rhombohedral Sr₂NH in No. 166, keeping the Sr₂NF lattice by HSE06@PBE => theoretical band gap 2.89 eV